Computed values

PBEsol predicts that TiAuAl2 [P4/mmm] has a formation energy from the elements of -0.55 eV atom⁻¹.
v2-sregTM gives SrAg2GeS4 [I222] a CBM effective mass of 0.26 m_e.
PBE0+SOC gives magnesium selenate (MgSeO4) [I-4] (-0.75% (001) biaxial strain) a computed lowest direct bandgap of 7.073 eV.
SevenNet-l3i5 (machine-learned potential) predicts that Pb4GeS4Se [R3m] (remark: without LO-TO splitting) has a highest-frequency Γ mode without LO–TO splitting of 234 cm⁻¹.